First-principles data

| Crystal | Symmetry | Case | Functional | Ionization energy [eV] |
|---|---|---|---|---|
| CuPt-ordered InAlP2 | R3m | (11-20) surface, 4.0 Å film | PBEsol | 5.7 |